Computed values

When a sheet of Se4SnV (ε_biax = +1.5% in plane) is calculated with DFT-PBE, the vacuum work function is 5.60 eV. When CGeSi2 in R3m (uniaxial strain ∥ [0001]: -1.5%) is calculated with GFN1-xTB (tight binding), the average volume per atom is 16.5 Å³/atom.